CoCuO3 (C2/m, monoclinic)
functional: PBEsol+DMFT
largest lasting moment of a d shell in the paramagnet: 0.604 μB
largest instantaneous moment of a d shell: 1.477 μB
mass enhancement of the quasiparticles: 2.353

Ti5Sn (Cmmm, orthorhombic)
functional: PBEsol+DMFT
largest lasting moment of a d shell in the paramagnet: 0.467 μB
largest instantaneous moment of a d shell: 1.716 μB
mass enhancement of the quasiparticles: 1.299

Ti3VRu2Si4 (Amm2, orthorhombic), uniaxial strain ε = -1.5% along [010]
functional: PBEsol+DMFT
largest lasting moment of a d shell in the paramagnet: 0.869 μB
largest instantaneous moment of a d shell: 2.054 μB
mass enhancement of the quasiparticles: 1.617

TaFeB (Cmcm, orthorhombic), P = 8 GPa
functional: PBEsol+DMFT
largest lasting moment of a d shell in the paramagnet: 1.563 μB
largest instantaneous moment of a d shell: 2.196 μB

W2Nb (Cmcm)
functional: PBEsol+DMFT
largest lasting moment of a d shell in the paramagnet: 0.000 μB
largest instantaneous moment of a d shell: 1.704 μB
mass enhancement of the quasiparticles: 1.026

CoNi3Cu4 (Cmm2)
functional: PBEsol+DMFT
largest lasting moment of a d shell in the paramagnet: 1.366 μB
largest instantaneous moment of a d shell: 1.740 μB
mass enhancement of the quasiparticles: 3.607

MnFe3Si4 (R3, rhombohedral)
functional: PBEsol+DMFT
largest lasting moment of a d shell in the paramagnet: 0.567 μB
largest instantaneous moment of a d shell: 1.891 μB
mass enhancement of the quasiparticles: 1.503

Fe2Co3Ga (P-3m1, trigonal)
functional: PBEsol+DMFT
largest lasting moment of a d shell in the paramagnet: 2.511 μB
largest instantaneous moment of a d shell: 2.735 μB

Lu2TaNbO8 (P2, monoclinic)
functional: PBEsol+DMFT
largest lasting moment of a d shell in the paramagnet: 0.066 μB
largest instantaneous moment of a d shell: 1.365 μB

Sc2CrNi9 (P4/mmm, tetragonal), uniaxial strain ε = +1% along [001]
functional: PBEsol+DMFT
largest lasting moment of a d shell in the paramagnet: 1.673 μB
largest instantaneous moment of a d shell: 2.614 μB
mass enhancement of the quasiparticles: 2.333

Mn2CrSiS6 (R3, rhombohedral)
functional: PBEsol+DMFT
largest lasting moment of a d shell in the paramagnet: 4.148 μB
largest instantaneous moment of a d shell: 4.240 μB

TaNb3Au8 (Immm, orthorhombic)
functional: PBEsol+DMFT
largest lasting moment of a d shell in the paramagnet: 0.103 μB
largest instantaneous moment of a d shell: 1.772 μB
mass enhancement of the quasiparticles: 1.097

Cs4CrGeBr12 (R-3m, rhombohedral), uniaxial strain ε = +1.5% along [0001]
functional: PBEsol+DMFT
largest lasting moment of a d shell in the paramagnet: 2.477 μB
largest instantaneous moment of a d shell: 2.829 μB

Ti2Mn2Pt2AlGe (P-4m2, tetragonal)
functional: PBEsol+DMFT
largest lasting moment of a d shell in the paramagnet: 0.640 μB
largest instantaneous moment of a d shell: 1.950 μB
mass enhancement of the quasiparticles: 1.734

Zr4MoN4 (I4/m, tetragonal)
functional: PBEsol+DMFT
largest lasting moment of a d shell in the paramagnet: 0.149 μB
largest instantaneous moment of a d shell: 1.728 μB
mass enhancement of the quasiparticles: 1.080

Cd2SnCuO4 (Imm2, orthorhombic)
functional: PBEsol+DMFT
largest lasting moment of a d shell in the paramagnet: 0.814 μB
largest instantaneous moment of a d shell: 0.939 μB